Calculations on substitutional manganese on the silicon site (Mn_Si) in 4H-carborundum (4H polytype, charge -1, spin 2, on the quasi-cubic site of Si, about Cs symmetry, nucleus: Si with 4 C at 1.87 to 1.91 Å, 3.1 Å from the atom with the most spin, mean of 3 alike) with DD-PBE0 on HSE06 geometries (remark: the isotropic part lacks core polarization) yield an isotropic hyperfine constant a(²⁹Si) of -9.08 MHz and an anisotropic HF interaction constant b for ²⁹Si (defined by A∥ = a + 2b) of -0.68 MHz.

With DD-PBE0 on HSE06 geometries, we obtain for the nitrogen-germanium pair (N_i–Ge_Si) in elemental silicon (charge 0, spin 1/2, about Cs symmetry, nucleus: Si with 4 Si at 2.33 to 2.36 Å, 3.73 Å from the atom with the most spin, mean of 2 alike) (remark: the isotropic part lacks core polarization) an isotropic hyperfine constant a(²⁹Si) of -20.6 MHz and an anisotropic HF interaction constant b for ²⁹Si (defined by A∥ = a + 2b) of -3.31 MHz.

With PBEsol on HSE06 geometries, we obtain for As on Si's site next to interstitial F in α-quartz SiO2 (space group P3221) (charge +1, spin 1/2, about C1 symmetry, nucleus: Si with 4 O at 1.60 to 1.65 Å, 2.57 Å from the atom with the most spin) (remark: the isotropic part lacks core polarization) an isotropic hyperfine constant a(²⁹Si) of 12.8 MHz and an anisotropic HF interaction constant b for ²⁹Si (defined by A∥ = a + 2b) of -0.76 MHz.

Calculations on Pt on Si's site in β-Si3N4 (space group P63/m) (charge -1, spin 1/2, about C1 symmetry, nucleus: Si with 4 N at 1.66 to 1.75 Å, 3.18 Å from the atom with the most spin, mean of 2 alike) with r2SCAN on HSE06 geometries (remark: the isotropic part lacks core polarization) yield an isotropic hyperfine constant a(²⁹Si) of 10.5 MHz and an anisotropic HF interaction constant b for ²⁹Si (defined by A∥ = a + 2b) of -1.21 MHz.

With r2SCAN on HSE06 geometries, we obtain for a germanium vacancy (V_Ge) in zinc-blende SiGe (space group #216) (an ordered alloy, charge -1, spin 1/2, about Cs symmetry, nucleus: Si with 4 Ge at 2.40 to 2.43 Å, 4.14 Å from the atom with the most spin) (remark: a lower, rearranged state exists; the state is in doubt; the ground state is unsure; the isotropic part lacks core polarization) an isotropic hyperfine constant a(²⁹Si) of -30.3 MHz and an anisotropic HF interaction constant b for ²⁹Si (defined by A∥ = a + 2b) of -4.80 MHz.

Calculations on substitutional copper on the silicon site (Cu_Si) in sinoite (disilicon dinitride oxide) (charge 0, spin 3/2, about C1 symmetry, nucleus: Si with 1 O at 1.61 Å and 3 N at 1.71 to 1.77 Å, 3.16 Å from the atom with the most spin) with PBEsol on HSE06 geometries (remark: the isotropic part lacks core polarization) yield an isotropic hyperfine constant a(²⁹Si) of 2.78 MHz and an anisotropic HF interaction constant b for ²⁹Si (defined by A∥ = a + 2b) of -0.59 MHz.

With hybrid DFT (HSE06), we obtain for a hafnium vacancy (V_Hf) in zircon-type hafnium(IV) silicate (charge +1, spin 1/2, about C1 symmetry, nucleus: Si with 4 O at 1.62 to 1.63 Å, 3.43 Å from the atom with the most spin) (remark: the state is in doubt; the isotropic part lacks core polarization) an isotropic hyperfine constant a(²⁹Si) of 1.52 MHz and an anisotropic HF interaction constant b for ²⁹Si (defined by A∥ = a + 2b) of -0.37 MHz.